DFT results

Q: What does r²SCAN give for Ru diffusion along the Σ3 (111)[1-10] symmetric tilt grain boundary in fcc Ir (remark: this method missed its lab check)?
A: The energy penalty for substitutional occupancy by Ru relative to its most stable state there is 0.00 eV and the E(Ru_Ir + V_Ir pair) − E(most stable Ru state there) is 1.33 eV.